First-principles data

compound	space group	theory	electron–phonon coupling constant times mean square phonon energy in r2SCAN [meV²]	ω_log (r2SCAN) [meV]
monoclinic Ni3PtSi4	P2_1/m, #11	DFT-r2SCAN	195	20.3
La2PSe	R-3m	DFT-r2SCAN	90	16.1
orthorhombic PrAgAs2	Pnma, #62	DFT-r2SCAN	51	14.2